{"compound": "C20H15N3O", "space_group": "P-1", "method": "r2SCAN+rVV10", "electron DOS mass m_de [mₑ]": 5.8, "conduction-band effective DOS at room temperature [cm^-3]": 3.5e+20, "energy separation between the two lowest conduction bands [eV]": 0.01, "hole effective mass [mₑ]": 26, "density-of-states mass m_d* for holes [mₑ]": 12, "effective DOS N_v (T = 300 K) [cm^-3]": 1e+21}
{"compound": "La2CdRhO6", "space_group": "P21/c", "method": "r2SCAN", "electron DOS mass m_de [mₑ]": 7.7, "conduction-band effective DOS at room temperature [cm^-3]": 5.3e+20, "energy offset of the next same-spin conduction band [eV]": 0.00, "energy offset to the CBM of the other spin channel [eV]": 1.67, "hole effective mass [mₑ]": 3.2, "density-of-states mass m_d* for holes [mₑ]": 1.9}
{"compound": "LiCaBrCl2", "space_group": "P21/m", "method": "r2SCAN+rVV10", "electron DOS mass m_de [mₑ]": 3.1, "conduction-band effective DOS at room temperature [cm^-3]": 1.4e+20, "energy separation between the two lowest conduction bands [eV]": 0.00, "hole effective mass [mₑ]": 3.8, "density-of-states mass m_d* for holes [mₑ]": 4.7, "effective DOS N_v (T = 300 K) [cm^-3]": 2.6e+20}
{"compound": "C8H9NO2", "space_group": "P21/c", "method": "r2SCAN+rVV10", "electron DOS mass m_de [mₑ]": 9.8, "conduction-band effective DOS at room temperature [cm^-3]": 7.7e+20, "energy separation between the two lowest conduction bands [eV]": 0.00, "hole effective mass [mₑ]": 4.0, "density-of-states mass m_d* for holes [mₑ]": 5.1, "effective DOS N_v (T = 300 K) [cm^-3]": 2.9e+20}
{"compound": "KCa2MnCl8", "space_group": "P2/m", "method": "r2SCAN+U+rVV10", "electron DOS mass m_de [mₑ]": 9.5, "conduction-band effective DOS at room temperature [cm^-3]": 7.3e+20, "energy offset of the next same-spin conduction band [eV]": 2.54, "hole effective mass [mₑ]": 11, "density-of-states mass m_d* for holes [mₑ]": 10, "effective DOS N_v (T = 300 K) [cm^-3]": 7.9e+20}
{"compound": "KNa2YCl6", "space_group": "R3", "method": "r2SCAN+rVV10", "electron DOS mass m_de [mₑ]": 20, "conduction-band effective DOS at room temperature [cm^-3]": 2.3e+21, "energy separation between the two lowest conduction bands [eV]": 0.01, "hole effective mass [mₑ]": 21, "density-of-states mass m_d* for holes [mₑ]": 24, "effective DOS N_v (T = 300 K) [cm^-3]": 3e+21}
{"compound": "Li3LuBr6", "space_group": "C2", "method": "r2SCAN+rVV10", "electron DOS mass m_de [mₑ]": 2.8, "conduction-band effective DOS at room temperature [cm^-3]": 1.2e+20, "energy separation between the two lowest conduction bands [eV]": 0.09, "hole effective mass [mₑ]": 1.9, "density-of-states mass m_d* for holes [mₑ]": 3.2, "effective DOS N_v (T = 300 K) [cm^-3]": 1.4e+20}
{"compound": "Cs6AgBr5", "space_group": "C2/m", "method": "r2SCAN+rVV10", "electron DOS mass m_de [mₑ]": 1.4, "conduction-band effective DOS at room temperature [cm^-3]": 4.4e+19, "energy separation between the two lowest conduction bands [eV]": 0.18, "hole effective mass [mₑ]": 10, "density-of-states mass m_d* for holes [mₑ]": 9.6, "effective DOS N_v (T = 300 K) [cm^-3]": 7.5e+20}
{"compound": "OsTe2Cl12", "space_group": "P-1", "method": "r2SCAN+rVV10", "electron DOS mass m_de [mₑ]": 9.8, "conduction-band effective DOS at room temperature [cm^-3]": 7.6e+20, "energy offset of the next same-spin conduction band [eV]": 0.03, "hole effective mass [mₑ]": 4.6, "density-of-states mass m_d* for holes [mₑ]": 5.3, "effective DOS N_v (T = 300 K) [cm^-3]": 3.1e+20}
{"compound": "Tl2PuI4Br2", "space_group": "C2/m", "method": "r2SCAN+rVV10", "electron DOS mass m_de [mₑ]": 5.4, "conduction-band effective DOS at room temperature [cm^-3]": 3.1e+20, "energy offset of the next same-spin conduction band [eV]": 0.05, "energy offset to the CBM of the other spin channel [eV]": 1.31, "hole effective mass [mₑ]": 1.1, "density-of-states mass m_d* for holes [mₑ]": 2.2}
{"compound": "CuMgF5", "space_group": "P21/c", "method": "r2SCAN", "electron DOS mass m_de [mₑ]": 12, "conduction-band effective DOS at room temperature [cm^-3]": 9.8e+20, "energy offset of the next same-spin conduction band [eV]": 0.00, "hole effective mass [mₑ]": 30, "density-of-states mass m_d* for holes [mₑ]": 28, "effective DOS N_v (T = 300 K) [cm^-3]": 3.8e+21}
{"compound": "NaLiCuH3", "space_group": "P21/m", "method": "r2SCAN", "electron DOS mass m_de [mₑ]": 1.0, "conduction-band effective DOS at room temperature [cm^-3]": 2.7e+19, "energy separation between the two lowest conduction bands [eV]": 0.90, "hole effective mass [mₑ]": 1.1, "density-of-states mass m_d* for holes [mₑ]": 3.5, "effective DOS N_v (T = 300 K) [cm^-3]": 1.6e+20}